Simulation summary

Calculations on an O atom (bonded to 4 Zn; 3.28 Å from the defect) at an O vacancy (charge +2; the missing O was bonded to 1 In, 1 Ga and 1 Zn; nearest metals Zn at 2.3 Å, In at 2.6 Å, Ga at 2.7 Å, Zn at 3.2 Å and In at 3.4 Å) in glassy InGaZnO4 with r²SCAN (remark: not checked against measurements; a learned potential made the glass; without the cell's charged background, about 0.2 eV higher per unit of positive charge; with the core hole its sign may differ) yield an initial-state O 1s binding-energy shift (relative to its element's mean in the defect-free film) of -0.17 eV and an initial-state O 1s binding-energy shift (relative to the same atom without the defect) of 0.03 eV.